Formula	Method	Shortest bond from adsorbate Rh to surface Rh [Å]	Shortest bond from adsorbate C to surface Rh [Å]	Shortest bond from adsorbate O to surface Rh [Å]	Rh-C bond length within the adsorbate [Å]	Longest C-C bond length within the adsorbate [Å]	Rh-O bond length within the adsorbate [Å]
RhO(CH2CHCHCH2) adsorbed on Rh(100)	rev-vdW-DF2	2.52	2.12	1.98	2.07	1.47	1.98